Computed values

DD-RSH-CAM run on NiC2O4 (P21/c), neutral vacancy on the C sublattice, 28-atom supercell (remark: not the ground state) finished: calculated widest gap near the Fermi level = 6.047 eV, calculated gap between filled and empty levels = 6.047 eV, net spin moment of the cell = 8 μB, largest spin moment on one atom = 1.850 μB
N12 run on Ta3WRu2, slab cut parallel to the (101) plane, ~9 Å slab cut parallel to {310} of the cubic parent structure, with Pt occupying the outermost Ru sites finished: calculated band gap = 0.00 eV
PET-MAD-S 1.6 (machine-learned potential) run on SiC2N4 (Pn-3m) finished: volume = 20.8 Å³ per atom
DFT (PBEsol) run on La2C2N4ClF (Pm) finished: bulk modulus = 80 GPa
DFT-LDA run on LaAgO (P4/nmm), (100) surface, 10.0 Å film finished: ionization potential = 2.65 eV
DFT-LDA run on alpha-V2O5 (Pmmn), Na substituting for V, 1 in 8 (remark: doubtful) finished: calculated widest gap near the Fermi level = 1.536 eV [measured: undoped V2O5 (Pmmn): band gap 2.23 eV]
HSE12s run on RhCu2 (P-3m1), (0001) surface, 12.5 Å film finished: calculated band gap = 0.00 eV
r2SCAN meta-GGA run on LaTaO4 (I41/a) finished: calculated band gap = 5.15 eV
HSE06 hybrid DFT run on MgPbSSe (P-6m2), substitutional P on the S site (next to 6 Mg), substituted fraction x = 1/8 finished: calculated widest gap near the Fermi level = 0.704 eV, calculated gap between filled and empty levels = 0.000 eV
DFT (PBEsol) run on RaAs2O6 (P-31m) finished: bulk modulus = 112 GPa
r2SCAN meta-GGA run on 3R-AgInO2, substitutional Sb on the In site, doped with 7.69% antimony finished: lattice constant a = 3.284 Å, lattice constant c = 19.14 Å, mean distance from the doped site to its 6 nearest neighbours = 2.050 Å, change in volume per atom = 0.954 %
N12 run on NbNi9Si2 (P4/mmm), substitutional Sb on the Si site, substituted fraction x = 1/8 finished: substitution energy = 1.20 eV
r2SCAN meta-GGA run on (11-20)-oriented VPd2Au surface (R3m), 8.3 Å thin film finished: mean distance to the nearest neighbour = 2.542 Å, distance between the film's outermost nuclei = 6.997 Å, shortest distance between two atoms = 2.278 Å
HSE06 hybrid DFT run on Nb3Mo3AgAl (R3) finished: formation energy = 0.06 eV per atom
r2SCAN meta-GGA run on (010)-oriented InAl3As3Sb surface (Cm), 8.3 Å thin film finished: surface energy = 0.68 J/m²
DFT (PBEsol) run on LaFe2Si (R3m) finished: lattice constant a = 3.910 Å, lattice constant c = 15.73 Å, density = 6.664 g/cm³, mean distance to the nearest neighbour = 2.488 Å, shortest distance between two atoms = 2.276 Å